Al4CuIr in P4/mmm by GGA-PBEsol -> density 6.068 g/cm³, average nearest-neighbour interatomic distance 2.535 Å, lattice constant a 4.289 Å, cell length c 5.411 Å, average Ir-site bond length (10 nearest neighbors) 2.570 Å
ZrO2 in Pbcn by GGA-PBEsol -> density 5.574 g/cm³, average nearest-neighbour interatomic distance 2.041 Å, lattice constant a 5.002 Å, lattice constant b 5.656 Å, cell length c 5.190 Å, average Zr-site bond length (6 nearest neighbors) 2.107 Å [experiment: ZrO2 (phase not stated): density = 5.9 g/cm³ (ceramic, printed as specific gravity)]
cubic BAs in F-43m, (001) biaxial strain, ε = -0.8% by GGA-PBE -> density 5.149 g/cm³, average nearest-neighbour interatomic distance 2.079 Å, minimum first-shell coordination distance d_min of B 2.079 Å, longest B bond length in the first coordination shell 2.079 Å, lattice strain Δd/d0 of the (001) planes 0.387 % [experiment: unstrained BAs (F-43m): density = 5.22 g/cm³]
Li2NiCuO4 in I-4m2 by GGA-PBEsol -> density 5.056 g/cm³, average nearest-neighbour interatomic distance 1.916 Å, lattice constant a 3.989 Å, cell length c 8.262 Å, average Ni-site bond length (6 nearest neighbors) 1.954 Å
MgGa2Se4 in I-42m by GGA-PBE -> density 4.353 g/cm³, average nearest-neighbour interatomic distance 2.483 Å, lattice constant a 5.548 Å, cell length c 11.89 Å, average Mg-site bond length (4 nearest neighbors) 2.595 Å
CrTaCN in R3m by GGA-PBEsol -> density 10.99 g/cm³, average nearest-neighbour interatomic distance 2.081 Å, lattice constant a 3.064 Å, cell length c 14.44 Å, average Cr-site bond length (6 nearest neighbors) 2.116 Å
SnSiS in P4/nmm by GGA-PBEsol -> density 4.966 g/cm³, average nearest-neighbour interatomic distance 2.630 Å, lattice constant a 3.510 Å, cell length c 9.709 Å, average Sn-site bond length (9 nearest neighbors) 2.962 Å
VTaS5 in I4mm by GGA-PBE -> density 2.918 g/cm³, average nearest-neighbour interatomic distance 2.236 Å, lattice constant a 6.320 Å, cell length c 11.18 Å, average S-site bond length (2 nearest neighbors) 2.290 Å
PtPdSi2 in P2_1/m by GGA-PBE -> density 9.750 g/cm³, average nearest-neighbour interatomic distance 2.445 Å, lattice constant a 5.622 Å, lattice constant b 3.576 Å, cell length c 6.060 Å, conventional unit-cell parameter β 90.16 degrees
δ-Al3Pd2 by r²SCAN -> density 6.141 g/cm³, average nearest-neighbour interatomic distance 2.534 Å, lattice constant a 4.210 Å, cell length c 5.175 Å, average Pd-site bond length (11 nearest neighbors) 2.687 Å [experiment: density = 6.132 g/cm³ (X-ray), a = 4.216, c = 5.166 Å (hexagonal, X-ray diffraction)]
Li3As in P6_3/mmc by GGA-PBEsol -> density 2.486 g/cm³, lattice constant a 4.357 Å, cell length c 7.778 Å, average As-site bond length (11 nearest neighbors) 2.700 Å [experiment: density = 2.45 g/cm³ (Na3As type, X-ray density), a = 4.387, c = 7.81 Å (Na3As type)]
Ta2TiZrSi4 in Pmm2 by r²SCAN -> density 7.962 g/cm³, average nearest-neighbour interatomic distance 2.600 Å, lattice constant a 3.637 Å, lattice constant b 7.517 Å, cell length c 4.678 Å, average distance from the Ta site to the atoms in its nearest-neighbour shell 2.769 Å
Be3CdSSe3 in R3m by LDA -> density 4.631 g/cm³, average nearest-neighbour interatomic distance 2.218 Å, lattice constant a 7.437 Å, cell length c 9.172 Å, average Be-site bond length (4 nearest neighbors) 2.222 Å
HgZn2Te3 in Imm2 by GGA-PBE -> density 6.225 g/cm³, average nearest-neighbour interatomic distance 2.708 Å, lattice constant a 4.470 Å, lattice constant b 13.42 Å, cell length c 6.353 Å, average Zn-site bond length (4 nearest neighbors) 2.686 Å
InAl in R-3m by GGA-PBE -> density 5.289 g/cm³, average nearest-neighbour interatomic distance 3.087 Å
ZnCu5O6 in P-3m1 by GGA-PBEsol -> density 7.178 g/cm³, average nearest-neighbour interatomic distance 2.094 Å, lattice constant a 2.969 Å, cell length c 14.52 Å, average Cu-site bond length (6 nearest neighbors) 2.096 Å
In3P2As in I-4m2 by GGA-PBE -> density 4.884 g/cm³, average nearest-neighbour interatomic distance 2.597 Å
Cu3Au-type Au3Pd, under uniaxial strain of -3% in the [001] direction by GGA-PBEsol -> density 17.76 g/cm³, average nearest-neighbour interatomic distance 2.826 Å, minimum first-shell coordination distance d_min of Pd 2.826 Å, longest Pd bond length in the first coordination shell 2.889 Å, avg. transverse strain εT 1.418 %
Heusler Fe2MnGe by GGA-PBE (remark: not the ground state) -> density 8.628 g/cm³, average nearest-neighbour interatomic distance 2.464 Å, lattice constant a 5.690 Å, average Fe-site bond length (8 nearest neighbors) 2.464 Å
awaruite (FeNi3) by GGA-PBE -> density 8.665 g/cm³, average nearest-neighbour interatomic distance 2.505 Å, lattice constant a 3.542 Å, minimum Ni–neighbor distance d_min 2.505 Å [experiment: a = 3.54 Å (L1_2)]
Lu2NAs in P3m1 by GGA-PBEsol -> density 8.183 g/cm³, average nearest-neighbour interatomic distance 2.321 Å, lattice constant a 3.926 Å, cell length c 6.672 Å, average distance from the Lu site to the atoms in its nearest-neighbour shell 2.292 Å
BaAl2ZrO6 in R32 by GGA-PBE -> density 5.604 g/cm³, average nearest-neighbour interatomic distance 2.017 Å, lattice constant a 5.402 Å, cell length c 13.32 Å, average Ba-site bond length (3 nearest neighbors) 2.514 Å
Co3PdSi4 in R3 by GGA-PBE -> density 7.005 g/cm³, average nearest-neighbour interatomic distance 2.349 Å, lattice constant a 6.389 Å, cell length c 7.957 Å, average Pd-site bond length (13 nearest neighbors) 2.624 Å
PbSrS3 in R3m by GGA-PBEsol -> density 5.480 g/cm³, average nearest-neighbour interatomic distance 2.818 Å, lattice constant a 4.361 Å, cell length c 21.58 Å, average Pb-site bond length (6 nearest neighbors) 3.071 Å
Al3InO6 in R-3, ordered R-3 structure with 12% unlike-atom pairs by GGA-PBE -> density 4.935 g/cm³, average nearest-neighbour interatomic distance 1.904 Å, lattice constant a 4.984 Å, cell length c 27.38 Å
Ge2SnN4 in P2_1/m by GGA-PBEsol -> density 5.535 g/cm³, average nearest-neighbour interatomic distance 1.865 Å, lattice constant a 8.263 Å, lattice constant b 3.188 Å, cell length c 8.334 Å, conventional unit-cell parameter β 119.0 degrees
CoIrSi2 in P2_1 by GGA-PBE -> density 10.37 g/cm³, average nearest-neighbour interatomic distance 2.373 Å, lattice constant a 4.599 Å, lattice constant b 4.631 Å, cell length c 4.623 Å, conventional unit-cell parameter β 90.08 degrees
Sr2TiNbO6 in P4/mmm by GGA-PBEsol -> density 5.501 g/cm³, average nearest-neighbour interatomic distance 2.124 Å, lattice constant a 3.963 Å, cell length c 7.919 Å, average Ti-site bond length (6 nearest neighbors) 1.977 Å
Mn in Im-3m by GGA-PBE (remark: not the ground state) -> density 8.344 g/cm³, average nearest-neighbour interatomic distance 2.422 Å, lattice constant a 2.796 Å, average Mn-site bond length (8 nearest neighbors) 2.422 Å [experiment: Mn (bcc): density = 7.44 g/cm³ (293 K)]
Al2YBN4 in P3m1 by rev-vdW-DF2 -> density 4.738 g/cm³, average nearest-neighbour interatomic distance 2.042 Å, lattice constant a 2.914 Å, cell length c 9.997 Å, average Y-site bond length (3 nearest neighbors) 2.340 Å
MgCaOS in Pmmm by GGA-PBE -> density 2.459 g/cm³, average nearest-neighbour interatomic distance 2.308 Å, lattice constant a 3.769 Å, lattice constant b 3.951 Å, cell length c 5.098 Å, average Mg-site bond length (4 nearest neighbors) 2.262 Å
MnSn2O4 in Fmmm by GGA-PBEsol -> density 6.807 g/cm³, average nearest-neighbour interatomic distance 2.052 Å, lattice constant a 5.273 Å, lattice constant b 5.281 Å, cell length c 12.48 Å, average Sn-site bond length (9 nearest neighbors) 2.615 Å